{"formula": "the gas-phase silylation BCl3 + SiH2Cl2 → BCl2SiHCl2 + HCl", "xc": "ωB97X-D3(BJ)", "B–Si internuclear separation for the new bond in the first-listed product [Å]": 2.01, "Mayer bond order of the new B-Si bond in the first product": 0.89, "Hirshfeld charge of B in the first product [e]": 0.06, "r(H–Cl) for the bond formed in the second product [Å]": 1.28, "Mayer bond order of the new H-Cl bond in the second product": 0.99}
{"formula": "gaseous B(SiH3)3⁻", "case": "doublet, anion of: tris(silyl)borane", "xc": "ωB97X-D3(BJ)", "boron–silicon distance (centre to ligand) [Å]": 1.957, "Si–B–Si angle [degrees]": 120}
{"formula": "gaseous B(SiMe3)Cl2", "case": "name: dichloro(trimethylsilyl)borane", "xc": "ωB97X-D3(BJ)", "B–Si interatomic distance [Å]": 2.021, "boron–chlorine distance (centre to ligand) [Å]": 1.752, "Cl–B–Cl angle [degrees]": 117, "Cl-B-Si bond angle (min.) [degrees]": 120, "maximum bond angle θ(Cl-B-Si) [degrees]": 122}
{"formula": "gas-phase conversion of BBr3 to BBr2SiH3 via silylation by SiH4 with release of HBr", "xc": "ωB97X-D3(BJ)", "B–Si internuclear separation for the new bond in the first-listed product [Å]": 2.01, "Mayer bond order of the new B-Si bond in the first product": 0.97, "Hirshfeld charge of B in the first product [e]": 0.03, "r(H–Br) for the bond formed in the second product [Å]": 1.42, "Mayer bond order of the new H-Br bond in the second product": 0.99}